At the PBEsol level, LaRhP [I4$_1$md] shows a phonon-limited resistivity at 300 K along the best direction of 75.05 μΩ cm, a ratio of the highest to the lowest resistivity by direction of 1.34 and a resistivity at 300 K of a square wire 8 nm wide of 88.4 μΩ cm. At the PBEsol level, Zr$_4$CON$_2$ [I4/mmm] shows a phonon-limited resistivity at 300 K along the best direction of 12.02 μΩ cm, a ratio of the highest to the lowest resistivity by direction of 2.21 and a resistivity at 300 K of a square wire 8 nm wide of 18.7 μΩ cm. At the r2SCAN level, Zr$_2$Cu [I4/mmm] shows a phonon-limited resistivity at 300 K along the best direction of 31.67 μΩ cm, a ratio of the highest to the lowest resistivity by direction of 1.31, a phonon-limited resistivity at 77 K by Ziman's formula in r2SCAN of 6.83 μΩ cm, a rise of the phonon-limited resistivity with temperature at 300 K in r2SCAN of 0.35 % per K, a Drude lifetime of the electrons at 300 K in r2SCAN of 9.7 fs and a plasma energy in r2SCAN of 3.83 eV. At the r2SCAN level, CeIr [Cmcm] shows a phonon-limited resistivity at 300 K along the best direction of 14.65 μΩ cm, a ratio of the highest to the lowest resistivity by direction of 1.49, a phonon-limited resistivity at 77 K by Ziman's formula in r2SCAN of 3.57 μΩ cm, a rise of the phonon-limited resistivity with temperature at 300 K in r2SCAN of 0.34 % per K, a Drude lifetime of the electrons at 300 K in r2SCAN of 19.2 fs and a plasma energy in r2SCAN of 3.87 eV.